DFT results

With PET-MAD-S 1.6 (machine-learned potential), we obtain for TiW₄ in C2/m, no. 12 an E_f of -0.10 eV/atom.
Experiment gives NbGe2 (P6222) a formation enthalpy of -20.8 kcal/mol (298 K). Calculations on NbGe₂ in I4/mmm, no. 139 (MoSi₂-type starting geometry) with DFT-PBE yield an E_f of -0.29 eV/atom.
Calculations on Al3InN4 in Amm2 (Imm2 order) with WC (remark: doubtful: it includes the strain energy of another functional's geometry) yield an E_f of -1.01 eV/atom.
Calculations on Ge3Sn in P3m1 with PET-OMAD-S (machine-learned potential) yield an E_f of 0.05 eV/atom.
With r2SCAN+rVV10, we obtain for VWO₅ in I4mm, no. 107 (remark: doubtful: it includes the strain energy of another functional's geometry) an E_f of -2.24 eV/atom.
Calculations on ordered AlSe₀.₅S₀.₅ in P3m1, no. 156 with PBE+D4 yield an E_f of -0.78 eV/atom.
Calculations on Dy3Co11B4 in P6/mmm with DFT-PBE yield an E_f of -0.37 eV/atom.
With DFT-PBE, we obtain for PtGe₃SSe₃ in R3m, no. 160 an E_f of -0.11 eV/atom.
With DFT-PBE, we obtain for Ba7Co4Ge9 in Fmm2 an E_f of -0.39 eV/atom.
Calculations on Ru₄PbSi₃ in R3, no. 146 with MACE-MPA-0 (machine-learned potential) yield an E_f of -0.25 eV/atom.
Calculations on Sb₂SeTe₂ in R3m, no. 160 with DFT (LDA) (remark: doubtful: it includes the strain energy of another functional's geometry) yield an E_f of -0.13 eV/atom.
With DFT-PBEsol, we obtain for MoP in P63/mmc (started as wurtzite) an E_f of -0.09 eV/atom.
With DFT-PBEsol, we obtain for KTiHf₂O₆ in Amm2, no. 38 an E_f of -2.97 eV/atom.
Calculations on ordered In₀.₇₅Ga₀.₂₅P in P4̄3m, no. 215 with PBE+D3 yield an E_f of -0.28 eV/atom.
With SCAN, we obtain for Sn₂GeSiO₆ in R3, no. 146 (remark: doubtful: it includes the strain energy of another functional's geometry) an E_f of -2.03 eV/atom.
With DFT-r2SCAN, we obtain for In₃Ag₅O₄ in C2/m, no. 12 (remark: doubtful: it relaxed to a cell whose proportions differ from the given one's by over 8%) an E_f of -0.39 eV/atom.
With MACE-MPA-0 (machine-learned potential), we obtain for AlLuO₃ in P3m1, no. 156 an E_f of -3.28 eV/atom.
Experimentally, CuAsSe2 (phase not stated) has a formation enthalpy of -73.8 kJ/mol (298 K, EMF). With DFT-PBEsol, we obtain for CuAsSe2 in R3m an E_f of 0.01 eV/atom.
With SCAN, we obtain for Zn₅S₂Se₂Te in I4̄m2, no. 119 (remark: doubtful: it includes the strain energy of another functional's geometry) an E_f of -0.76 eV/atom.
Calculations on Mg2Cu4S3Se3 in P3m1 with DFT-r2SCAN yield an E_f of -0.58 eV/atom.
Calculations on Na₂InCl₃ in P3̄m1, no. 164 with PET-OMAD-S (machine-learned potential) yield an E_f of -1.46 eV/atom.
With SCAN, we obtain for Pt4S3Se5 in P3m1 (P3m1 order with 38% unlike pairs) (remark: doubtful: it includes the strain energy of another functional's geometry) an E_f of -0.51 eV/atom.
With DFT-r2SCAN, we obtain for Al₃Ti₂ in R3̄m, no. 166 an E_f of -0.11 eV/atom.
Calculations on YLuGa₂O₆ in I4̄2m, no. 121 with DFT-PBE yield an E_f of -2.58 eV/atom.